Simulation summary

We ran diffusion Monte Carlo on cohesion (with LDA's fixed nodes, against r2SCAN) on B6O in R-3m and found that its ΔE_coh (DMC − DFT) is -0.14 eV atom⁻¹. We ran diffusion Monte Carlo on cohesion (with LDA's fixed nodes, against r2SCAN) on Cs2SiF6 in #225 and found that its ΔE_coh (DMC − DFT) is 0.03 eV atom⁻¹. When Cs9MgI11 in P63 is calculated with diffusion Monte Carlo on cohesion (with LDA's fixed nodes, against r2SCAN), the ΔE_coh (DMC − DFT) is 0.12 eV atom⁻¹. When zircon-type ScAsO4 is calculated with diffusion Monte Carlo on cohesion (with LDA's fixed nodes, against r2SCAN), the ΔE_coh (DMC − DFT) is 0.07 eV atom⁻¹.